Computed values

r²SCAN+rVV10 predicts that the reaction O-Mn(EtCp)* + N2H4 → O-Mn(NHNH2)* + EtCpH (co-reactant's ligand exchange; following O-H* + Mn(EtCp)2 → O-Mn(EtCp)* + EtCpH; the grafted Mn is bonded to one O and one OH of the surface) on α-cristobalite SiO2(101) with 4.9 single silanols per nm² (1.63 nm² cell) has a ZPE(TS) − ZPE(adsorbed state) of -0.16 eV, a change in the transition-state energy on including ZPE, versus separated reactants of -0.07 eV, a ZPE correction to the adsorption energy of the unreacted adsorbed state of 0.09 eV and a zero-point correction to ΔE_rxn, from the separated reactants to the separated products of 0.01 eV.

DD-PBE0 on HSE06 geometries gives Li on Al's site next to Si on Al's site in wurtzite AlN (P63mc) (charge 0, spin 1/2, about C1 symmetry, nucleus: Al with 4 N at 1.87 to 1.91 Å, 1.89 Å from the atom with the most spin, the lower in isotropic coupling's size of 2 such) (remark: the isotropic part lacks core polarization) an isotropic ²⁷Al HFCC of -26.4 MHz and a b(²⁷Al) = (A_∥ − A_iso)/2 of 0.95 MHz.

PBEsol on HSE06 geometries gives Y on Hf's site next to Zr on Hf's site in monoclinic HfO2 (P21/c) (charge +1, spin 1, about C1 symmetry, nucleus: Zr with 7 O at 2.00 to 2.27 Å, part of the defect, 3.65 Å from the atom with the most spin) a spin density integrated over the atom's Voronoi cell of -0.002 electrons.

r2SCAN meta-GGA gives an O atom (bonded to 4 Zn; 2.56 Å from the defect) at an O vacancy holding two H (charge 0; as two H on metals; the missing O was bonded to 1 In and 3 Zn; nearest metals In at 2.0 Å, Zn at 2.1 Å, Zn at 2.1 Å, Zn at 2.3 Å and In at 3.3 Å) in a-In-Zn-O (cation ratio In:Zn = 1:3) (remark: not checked against measurements; a learned potential made the glass; with the core hole its sign may differ) an initial-state chemical shift of the O 1s binding energy from its mean in the defect-free film of 0.06 eV and an initial-state contribution to the O 1s binding energy shift, referenced to the same atom with no defect present of -0.03 eV.

ωB97M-V//r²SCAN+rVV10 predicts that SiH(NMe2)3 adsorbed on a free monolayer of WS2 (molecularly adsorbed at 0.72 per nm²) (remark: not checked against measurements) has an electronic adsorption energy ΔE_ads, exothermic negative of -0.73 eV.

GGA-PBEsol gives manganese diffusion along the Σ=5 (001) twist boundary of face-centred cubic Cu (remark: the same calculation in r2SCAN missed its lab check; may depend on the cell's width) a Mn–V pair migration energy along [-130] (Cu sites) of 0.37 eV, a Mn interstitial(cy) migration barrier along [310] of 0.62 eV and a Mn interstitial(cy) migration barrier along [-130] of 0.63 eV.

HSE06 hybrid DFT predicts that a S(Ge)-Bi(Ge) pair in diamond-cubic Ge (Fd-3m, #227) (at the measured lattice, charge 0, spin 1/2, about Cs symmetry, nucleus: Ge with 3 Ge at 2.43 to 2.45 Å and 1 Bi at 2.72 Å, 6.18 Å from the atom with the most spin) (remark: this charge is never the stable one; sensitive to the k-mesh; rough, as it's sensitive to the k-mesh; the isotropic part lacks core polarization) has an isotropic component of the germanium-73 hyperfine tensor of -26.5 MHz and a ⁷³Ge anisotropic hf coupling A_aniso (A∥ = A_iso + 2A_aniso) of -0.90 MHz.

r²SCAN on r²SCAN+rVV10 geometries gives intact adsorbed TiI4 on clean α-Al2O3(0001) (surface coverage 0.73 nm⁻²) (remark: partly dissociated, with a bond stretched by over 18%; at best metastable, as a reacted form is lower) an adsorbate-induced VL shift vs. the surface before adsorption of 0.49 eV.

r²SCAN+rVV10 gives the reaction Si2H6(g) → SiH3* + SiH3* (dissociative adsorption) at the two atoms of one dimer (bare As and bare As) on clean c(4×4)β-reconstructed AlAs(001) surface (centre dimer within its dimer block, A = 1.28 nm²) (remark: other bonds change too) a length of the new Si-As bond in the product (shorter of two) of 2.37 Å and a length of the new Si-As bond in the product (longer of two) of 2.43 Å.

ωB97X-D3(BJ) gives the CoCl2···CH3OH precursor complex on the gas-phase protolysis pathway to Co(CH3O)Cl + HCl (2S + 1 = 4) a d(H–Cl) for the bond formed by the reaction of 2.90 angstrom and a Mayer bond order of the new H–Cl bond made by the reaction of 0.03.

PBE0-D3(BJ)/SMD//B3LYP-D4 gives the aqueous cleavage of the Si-Si bond of SiH2-Si on an edge of a ten-atom silicon cage capped with H, as on a (100) face (a cluster model of silicon), by HF2⁻ with NH4⁺ (associative route in 1 M pre-associated etchant with 3 extra explicit solvent waters) (remark: this method missed its lab check; rough, as its top isn't a saddle; B3LYP-D4 and ωB97M-V disagree, so the saddle may be misplaced) an activation free energy at 25 °C (largest rise from the reactants or any earlier minimum) of 113.4 kJ/mol and a log₁₀(k_TST/s⁻¹) per bond (25 °C, [preassociated etchant] = 1 M) of -7.1.

r²SCAN+rVV10 gives a ferroelectric o-phase (Pca21) Hf0.5Zr0.5O2 (001) layer between two grounded O-terminated RuO2 (100) contacts (8 cation planes thick, ordered alloy, rutile RuO2 strained to fit the film, abrupt single-domain model, polarization counted from cubic fluorite, with 1/2 O removed and 1/2 F added for each outermost cation at its top interface, polarized away from the top interface, at the interface that the polarization points away from) (remark: not checked against measurements; the film reconstructed here) a number of contacts per unit area between film Zr and electrode Ru atoms of 6.3 per nm², a shortest distance from a film zirconium atom to an electrode ruthenium atom of 2.92 angstrom, an average contact length d_avg from zirconium in the film to ruthenium in the electrode of 3.31 angstrom, a number of contacts per unit area between film Hf and electrode Ru atoms of 6.3 per nm², a shortest distance from a film hafnium atom to an electrode ruthenium atom of 3.05 angstrom and an average contact length d_avg from hafnium in the film to ruthenium in the electrode of 3.27 angstrom.

HSE06 hybrid DFT gives substitutional carbon (C_O) with additional fluorine near the a-Al2O3/a-InGaZnO4 heterointerface (1.2 angstroms inside the InGaZnO4 (amorphous) from interface 1) (remark: one site in one model; one charge is only metastable; the glass itself may hold the carrier; a nearby site is lower; a lower state of another sort isn't counted; includes a wider rearrangement of the stack; an unsure charge correction; its depth differs with its charge; this method missed its lab check) a defect level (+5/+3) above E_V of a-InGaZnO4 of 2.95 eV.

RPBE on r²SCAN geometries gives vacancy-mediated Rh diffusion in NiSi2 (Fm-3m, #225) (substitutional on the Si site, paired with V_Si) (remark: the same calculation in r2SCAN missed its lab check; a lower, disordered structure isn't counted; may not be converged with the cell's size; an upper bound) an activation energy for diffusion with a frozen-in vacancy concentration of 1.53 eV.

PBEsol on r²SCAN geometries predicts that Ir interstitial in a-GeSe (cell average, taking the minimum-energy configuration from each cell) (remark: not checked against measurements; a learned potential made the glass) has an E(1+/1-) - E_VBM of 0.47 eV.

rev-vdW-DF2 predicts that the reaction CH3CH2OH* → CH3CH2O* + H* on Ru(0001) precovered with 1.3 hfac per nm² (1.59 nm² cell, hfac: hexafluoroacetylacetonate) (remark: not checked against measurements) has a reaction energy with each species adsorbed separately of -0.46 eV.